Computed values

| Crystal | Symmetry | Theory | Result |
|---|---|---|---|
| Ni5Ru | Cmmm | r2SCAN | magnetic moment at the Ru site 1.60 μ_B |
| MoSe2Cl12 | Fdd2 | r2SCAN+U+rVV10 | magnetic moment at the Mo site 1.42 μ_B |
| NiNpMoO$_{6}$ | P$\bar{3}$1c | r2SCAN+U | magnetic moment at the Ni site -1.65 μ_B; magnetic moment at the Np site 1.30 μ_B; magnetic moment at the Mo site 1.05 μ_B; magnetic moment at the O site -0.10 μ_B |
| La$_{8}$CoAu$_{2}$ | C2/m | r2SCAN | magnetic moment at the Co site 0.12 μ_B |
| Sr$_{5}$ZnGa$_{2}$ | I4/mcm | r2SCAN | magnetic moment at the Zn site 0.33 μ_B |
| Ca4Pu3TiN8 | R-3m | r2SCAN | magnetic moment at the Pu site 3.66 μ_B; magnetic moment at the Ti site 0.14 μ_B |
| UNSe | P4/nmm | r2SCAN | magnetic moment at the U site 1.06 μ_B; magnetic moment at the N site -0.15 μ_B; magnetic moment at the Se site -0.18 μ_B |
| CaTaNb$_{2}$O$_{8}$ | Cmmm | r2SCAN | magnetic moment at the Nb site 0.23 μ_B |
| CoNiPd$_{2}$ | P4/mmm | r2SCAN | magnetic moment at the Co site 2.18 μ_B; magnetic moment at the Ni site 0.91 μ_B; magnetic moment at the Pd site 0.36 μ_B |
| RbMgMnCl$_{6}$ | C2 | r2SCAN+U+rVV10 | magnetic moment at the Mn site 3.79 μ_B |
| Fe$_{2}$Pd$_{8}$As | C2/m | r2SCAN | magnetic moment at the Fe site 3.50 μ_B |
| PuGeF$_{7}$ | P2$_{1}$ | r2SCAN | magnetic moment at the Pu site 4.39 μ_B |
| Ba$_{8}$SrAu$_{4}$ | C2/m | r2SCAN | magnetic moment at the Sr site 0.11 μ_B |
| Cs$_{2}$Zn$_{3}$RhF$_{12}$ | R$\bar{3}$m | r2SCAN | magnetic moment at the Rh site 0.51 μ_B |
| La$_{2}$CoRu$_{2}$ | Immm | r2SCAN | magnetic moment at the La site -0.07 μ_B; magnetic moment at the Co site 2.05 μ_B; magnetic moment at the Ru site 0.60 μ_B |
| BiWO$_{4}$ | Cmcm | r2SCAN+U | magnetic moment at the W site 0.50 μ_B |